{"compound": "OH-terminated α-cristobalite SiO2(101) bearing 4.9 single Si–OH groups per square nanometer", "system": "surface O atom (bonded to Si, and to Mo of the adsorbate; 0.4 Å below the adsorbate-free surface's top heavy atom) beside the adsorbed product of the step O-H* + MoCl5 → O-MoCl4* + HCl, at a coverage of 0.61/nm²", "method": "r²SCAN ΔSCF on r²SCAN+rVV10 geometries", "remark": "its lab check passed, but had no case like this; the product may have lower forms", "O 1s core-electron binding energy (CEBE) from the adsorbate-free substrate's vacuum level on a scale anchored to one measured line [eV]": 538.59, "binding energy offset of the oxygen 1s photoemission peak from the substrate's own peak [eV]": 0.62, "initial-state term of ΔEB(O 1s) relative to the substrate line [eV]": 1.93, "final-state contribution to the O 1s core-level shift relative to the substrate peak [eV]": -1.31}